{"formula": "Ba2 Pd1 Se1", "sg": "R-3m", "xc": "GGA-PBEsol", "elastic Debye temperature [K]": 182.9}